DFT results

Formula & Space group & Case & Theory & Remark & Result \\
\hline
HfPtTe₄ & P3̄m1 & neutral Te vacancy defect (next to 3 Hf), 24 atoms per supercell & DFT-HSE06 & - & mean density of states in a window of roughly ±0.4 eV centred on E_F 0.211 states/eV per atom \\
CrIr₂Rh & I4/mmm & - & HISS & - & mean density of states in a window of roughly ±0.4 eV centred on E_F 0.657 states/eV per atom; degree of spin polarisation around E_F 20.61 %; highest spin moment of any atom 3.378 μB \\
AlCo₄ & C2/m & - & DFT-r2SCAN & - & mean density of states in a window of roughly ±0.4 eV centred on E_F 0.611 states/eV per atom; degree of spin polarisation around E_F -50.12 %; highest spin moment of any atom 1.992 μB \\
CoCrRu₂ & P4/mmm & neutral B interstitial, 32 atoms per supercell & DFT-PBEsol & - & mean density of states in a window of roughly ±0.4 eV centred on E_F 1.056 states/eV per atom; highest spin moment of any atom 0.000 μB \\
S₇SeSnW₃ & P3m1 & neutral F interstitial, 36 atoms per supercell & r2SCAN+rVV10 & - & mean density of states in a window of roughly ±0.4 eV centred on E_F 0.118 states/eV per atom \\
Co2Al5 & P63/mmc & V substituting for Al (next to 6 Al and 6 Co), 1 in 20 & DFT-PBEsol & - & mean density of states in a window of roughly ±0.4 eV centred on E_F 0.357 states/eV per atom \\
B20 NiSi & P2₁3 & Nb at the Si position, site fraction 1/16 & WC & - & mean density of states in a window of roughly ±0.4 eV centred on E_F 0.431 states/eV per atom \\
AlO₆Sr₂Zr & Fm3̄m & vanadium at the Zr position, site fraction 1/4 & DFT-r2SCAN & - & mean density of states in a window of roughly ±0.4 eV centred on E_F 0.398 states/eV per atom \\
SrPd2Au4 & I4/mmm & neutral Pd vacancy, 28-atom cell & DFT-HSE06 & - & mean density of states in a window of roughly ±0.4 eV centred on E_F 0.216 states/eV per atom \\
Co₇Rh₃ & Cm & - & r2SCAN+rVV10 & - & mean density of states in a window of roughly ±0.4 eV centred on E_F 0.830 states/eV per atom; degree of spin polarisation around E_F -56.93 %; highest spin moment of any atom 2.050 μB \\
AgAu₅ & P4/mmm & Pt at the Ag position, site fraction 1/4 & DFT-HSE06 & - & mean density of states in a window of roughly ±0.4 eV centred on E_F 0.235 states/eV per atom \\
B6C & R-3m & Zn substituting for B (next to 1 C), 1 in 48 & r2SCAN+SOC & - & mean density of states in a window of roughly ±0.4 eV centred on E_F 0.119 states/eV per atom \\
K₈Na₃Tl₁₃ & R3̄m & Ba at the K position (12-fold site), site fraction 1/8 & DFT-PBEsol & - & mean density of states in a window of roughly ±0.4 eV centred on E_F 0.318 states/eV per atom \\
MoNTa & P4/nmm & Fe at the Mo position, site fraction 1/8 & DFT-r2SCAN & - & mean density of states in a window of roughly ±0.4 eV centred on E_F 0.312 states/eV per atom; degree of spin polarisation around E_F 11.96 %; net magnetic moment of the simulation cell (spin only) 2.287 μB; highest spin moment of any atom 2.480 μB \\
Al₅CuTa₂ & P4/mmm & - & DFT-r2SCAN & - & mean density of states in a window of roughly ±0.4 eV centred on E_F 0.496 states/eV per atom \\
CNTa₂ & P3̄m1 & P at the N position, site fraction 1/8 & DFT-r2SCAN & - & mean density of states in a window of roughly ±0.4 eV centred on E_F 0.399 states/eV per atom \\
Cu₂PS₄ & I4̄2m & - & MS0 & - & mean density of states in a window of roughly ±0.4 eV centred on E_F 0.702 states/eV per atom \\
Ca₃Mg₇Zn₂ & R3̄m & - & DFT-r2SCAN & - & mean density of states in a window of roughly ±0.4 eV centred on E_F 0.550 states/eV per atom \\
Ca2Ni3As4 & P4mm & P substituting for As (5-fold site), 1 in 16 & DFT-r2SCAN & - & mean density of states in a window of roughly ±0.4 eV centred on E_F 0.516 states/eV per atom \\
AlC₂Ti₃ MAX phase & - & - & r2SCAN+SOC & - & mean density of states in a window of roughly ±0.4 eV centred on E_F 0.300 states/eV per atom \\
TbNi2Si2 & I4/mmm & Cu substituting for Si, 1 in 10 & DFT-HSE06 & doubtful: the cells may be in different spin or electronic states, so their differences needn't come from the stated change & mean density of states in a window of roughly ±0.4 eV centred on E_F 0.247 states/eV per atom; degree of spin polarisation around E_F 7.33 %; net magnetic moment of the simulation cell (spin only) 37.09 μB; highest spin moment of any atom 6.119 μB \\
Ir₇La₃Rh₂ & R3̄m & - & DFT-r2SCAN & - & mean density of states in a window of roughly ±0.4 eV centred on E_F 0.828 states/eV per atom \\
TiAl2 & I41/amd & Ni substituting for Al (next to 8 Al and 4 Ti), 1 in 16 & M06-SX & - & mean density of states in a window of roughly ±0.4 eV centred on E_F 0.279 states/eV per atom \\
NbRu₅Ta₂Ti₂ & P4/mmm & Pd at the Ru position (13-fold site), site fraction 1/20 & DFT-r2SCAN & - & mean density of states in a window of roughly ±0.4 eV centred on E_F 0.530 states/eV per atom \\
Cu₄NbPd & F4̄3m & neutral B interstitial, 24 atoms per supercell & HSEsol & - & mean density of states in a window of roughly ±0.4 eV centred on E_F 0.334 states/eV per atom \\
Nb₂NiS₄Se₂ & C2/m & - & rVV10 & - & mean density of states in a window of roughly ±0.4 eV centred on E_F 0.209 states/eV per atom \\
Ti6Al7 & R-3m & - & MS-B86bl & - & mean density of states in a window of roughly ±0.4 eV centred on E_F 0.598 states/eV per atom \\
Al₃FeLa₃Si₂ & P31m & - & DFT-HSE06 & - & mean density of states in a window of roughly ±0.4 eV centred on E_F 0.373 states/eV per atom \\
Co₇Cu₄Ni & P3m1 & Pt at the Co position (site 5 of 7), Pt doping level: 14.3% & AM05 & - & mean density of states in a window of roughly ±0.4 eV centred on E_F 0.886 states/eV per atom; degree of spin polarisation around E_F -46.94 %; net magnetic moment of the simulation cell (spin only) 10.13 μB; highest spin moment of any atom 1.693 μB \\
WAl5 & P6322 & Re substituting for W, 1 in 6 & DFT-HSE06 & - & mean density of states in a window of roughly ±0.4 eV centred on E_F 0.161 states/eV per atom \\
Mn₂Ni₉Sb & P4/mmm & Sn at the Sb position, site fraction 1/4 & BEEF-vdW & - & mean density of states in a window of roughly ±0.4 eV centred on E_F 0.913 states/eV per atom; degree of spin polarisation around E_F -0.11 %; net magnetic moment of the simulation cell (spin only) 39.86 μB; highest spin moment of any atom 3.267 μB \\
C₂NOZr₄ & R3̄m & neutral H interstitial, 32 atoms per supercell & DFT-r2SCAN & - & mean density of states in a window of roughly ±0.4 eV centred on E_F 0.288 states/eV per atom \\